{"compound": "tetragonal NaPd8Se4Br8", "space_group": "P-4m2", "method": "DFT (r2SCAN)", "magnetic moment [μ_B/atom]": 0.00}
{"compound": "monoclinic KSrPtRuO6", "space_group": "P21/m", "method": "DFT (r2SCAN)", "magnetic moment [μ_B/atom]": 0.00}
{"compound": "LaY(BO3)2", "space_group": "Pmc21", "method": "DFT (r2SCAN)", "magnetic moment [μ_B/atom]": 0.00}
{"compound": "tetragonal Sc4SnSe3", "space_group": "P4/nmm", "method": "r2SCAN+rVV10", "magnetic moment [μ_B/atom]": 0.00}